First-principles data

Crystal; Symmetry; System; Method; Result
Zr3VO8; Pm-3m, #221; under 8 GPa; LDA; "N(E) within ~0.4 eV of EF 0.211 states/eV per atom; near-EF spin polarization 99.40 %; largest local spin magnetic moment μ_spin 1.013 μB"
PtSSe; P-1, #2; -; PBE+D3(BJ); N(E) within ~0.4 eV of EF 0.186 states/eV per atom
ordered Hf0.25Zr0.75S2; R-3m, #166; under 7.5 GPa; optB88-vdW; N(E) within ~0.4 eV of EF 0.239 states/eV per atom
ordered HfW0.5Mo0.5Si4; Cmm2, #35; -; PBEsol; N(E) within ~0.4 eV of EF 0.374 states/eV per atom